{"formula": "(100)-oriented ordered LiZnIn0.5Ga2.5As4 surface", "sg": "Pmm2", "xc": "r²SCAN+rVV10", "surface energy per unit area [J/m^2]": 0.79}
{"formula": "silver telluride (AgTe)", "sg": "Pbca", "case": "(121) surface", "xc": "r²SCAN+rVV10", "surface energy per unit area [J/m^2]": 0.43}
{"formula": "(10-1)-oriented Cs3AsTe3 surface", "sg": "P2_1/c", "xc": "r²SCAN+rVV10", "surface energy per unit area [J/m^2]": 0.29}
{"formula": "TlNbI3Br2Cl", "sg": "P1", "case": "(01-1) surface", "xc": "r²SCAN+rVV10", "surface energy per unit area [J/m^2]": 0.15}
{"formula": "Rb2LiGaF6", "sg": "Fm-3m", "case": "(111) surface", "xc": "DFT-r2SCAN", "remark": "perhaps lowered by a distortion", "surface energy per unit area [J/m^2]": 0.83}
{"formula": "gamma-CuI", "sg": "F-43m", "case": "(211) surface", "xc": "DFT-r2SCAN", "surface energy per unit area [J/m^2]": 0.17}
{"formula": "(102)-oriented ordered In0.25Al0.75As surface", "sg": "I-42m", "xc": "r²SCAN+rVV10", "surface energy per unit area [J/m^2]": 0.90}
{"formula": "(201)-oriented ullmannite-type IrSbS surface", "xc": "DFT-r2SCAN", "surface energy per unit area [J/m^2]": 1.52}
{"formula": "(111)-oriented alpha-Mg3As2 surface", "xc": "r²SCAN+rVV10", "surface energy per unit area [J/m^2]": 0.69}
{"formula": "titanium platinum silicide (TiPtSi)", "sg": "F-43m", "case": "(110) surface", "xc": "r²SCAN+rVV10", "surface energy per unit area [J/m^2]": 2.52}
{"formula": "potassium oxide (K6O)", "sg": "P6_3/m", "case": "(10-11) surface", "xc": "DFT-r2SCAN", "surface energy per unit area [J/m^2]": 0.13}
{"formula": "(110)-oriented chalcopyrite SnZnN2 surface", "xc": "DFT-r2SCAN", "surface energy per unit area [J/m^2]": 1.69}
{"formula": "RbAsCl6", "sg": "F-43m", "case": "(211) surface", "xc": "r²SCAN+rVV10", "surface energy per unit area [J/m^2]": 0.17}
{"formula": "yttrium zinc hafnium nitride (Y8ZnHf7N16)", "sg": "R-3m", "case": "(10-17) surface", "xc": "DFT-r2SCAN", "surface energy per unit area [J/m^2]": 1.63}
{"formula": "yttrium rhodium carbide (YRhC)", "sg": "P4_2/mmc", "case": "(113) surface", "xc": "DFT-r2SCAN", "surface energy per unit area [J/m^2]": 1.73}
{"formula": "Cs3BiTe3", "sg": "P213", "case": "(110) surface", "xc": "r²SCAN+rVV10", "surface energy per unit area [J/m^2]": 0.23}
{"formula": "(10-14)-oriented Ti3B2C2 surface", "sg": "R-3m", "xc": "DFT-PBEsol", "surface energy per unit area [J/m^2]": 3.03}
{"formula": "Sr2HgTaO6", "sg": "P-1", "case": "(-112) surface", "xc": "r²SCAN+D3", "surface energy per unit area [J/m^2]": 0.98}
{"formula": "(11-20)-oriented ordered PbZr0.75Ti0.25O3 surface", "sg": "R3m", "xc": "DFT-r2SCAN", "surface energy per unit area [J/m^2]": 1.08}
{"formula": "HfGeI6", "sg": "R3", "case": "(2-1-13) surface", "xc": "DFT-r2SCAN", "surface energy per unit area [J/m^2]": 0.11}
{"formula": "vanadium molybdenum silicide (V2MoSi)", "sg": "P4_2/mmc", "case": "(112) surface", "xc": "DFT-r2SCAN", "surface energy per unit area [J/m^2]": 2.76}
{"formula": "CoAs", "sg": "Pnma", "case": "(001) surface", "xc": "DFT-r2SCAN", "surface energy per unit area [J/m^2]": 1.12}
{"formula": "Zr5Mo intermetallic", "sg": "C2/m", "case": "(31-1) surface", "xc": "DFT-r2SCAN", "surface energy per unit area [J/m^2]": 1.79}
{"formula": "cobalt rhodium oxide (Co4Rh2O9)", "sg": "P-3c1", "case": "(10-10) surface, nonmagnetic calculation", "xc": "DFT-r2SCAN", "surface energy per unit area [J/m^2]": 2.37}
{"formula": "InHfTaO6", "sg": "P42nm", "case": "(110) surface", "xc": "DFT-r2SCAN", "surface energy per unit area [J/m^2]": 1.25}
{"formula": "Ag2Sn intermetallic", "sg": "P-3m1", "case": "(10-10) surface", "xc": "r²SCAN+rVV10", "surface energy per unit area [J/m^2]": 0.72}
{"formula": "(103)-oriented ordered Mg0.25Zn0.75Se surface", "sg": "I-42m", "xc": "DFT-r2SCAN", "surface energy per unit area [J/m^2]": 0.57}
{"formula": "vanadium gold nitride (V2Au3N)", "sg": "P-3m1", "case": "(0001) surface", "xc": "DFT-PBEsol", "surface energy per unit area [J/m^2]": 1.09}
{"formula": "InPb4Bi intermetallic", "sg": "Amm2", "case": "(010) surface", "xc": "DFT-r2SCAN", "remark": "perhaps lowered by a distortion", "surface energy per unit area [J/m^2]": 0.30}
{"formula": "LuYNiRh intermetallic", "sg": "F-43m", "case": "(211) surface, nonmagnetic calculation", "xc": "DFT-r2SCAN", "surface energy per unit area [J/m^2]": 1.47}
{"formula": "HfPtZn2", "sg": "Fm-3m", "case": "(331) surface", "xc": "DFT-r2SCAN", "remark": "perhaps lowered by a distortion", "surface energy per unit area [J/m^2]": 1.34}
{"formula": "(101)-oriented chalcopyrite SnBeAs2 surface", "xc": "DFT-r2SCAN", "surface energy per unit area [J/m^2]": 0.83}